Calculated properties

When HfSb2 (space group P4/nmm) is calculated with r2SCAN, the density of electronic states g(E) within roughly 0.4 eV on either side of the Fermi level is 0.321 states/eV per atom.

When the (100) surface of HfCuGe2 (space group P4/nmm) (3.8 Å film) is calculated with LDA, the WF is 4.68 eV.

When Al2ZnNi5 (space group No. 65) is calculated with r2SCAN-L, the density of electronic states g(E) within roughly 0.4 eV on either side of the Fermi level is 0.454 states/eV per atom.

When S substituting for F (site 1 of 3) in SrMnF5 (space group C2/c) (1 in 20) is calculated with PBEsol (remark: not the ground state), the total spin magnetic moment of the cell is 15 μB and the maximum local spin moment is 3.292 μB.

When Al2NiSr(110) surface (space group No. 63) (7.7 Å thick) is calculated with r2SCAN+rVV10, the WF is 2.93 eV.

We ran r2SCAN on Pd6Ca2As3 (space group No. 189) and found that its density of electronic states g(E) within roughly 0.4 eV on either side of the Fermi level is 0.318 states/eV per atom.

We ran HISS on Sn3Ca5H (space group No. 69) and found that its density of electronic states g(E) within roughly 0.4 eV on either side of the Fermi level is 0.382 states/eV per atom.

When a neutral Sr vacancy in SrCaAg (space group I4mm) (27-atom cell, from the pure elements) is calculated with MACE-MPA-0 (machine-learned potential), the E_f is 0.91 eV.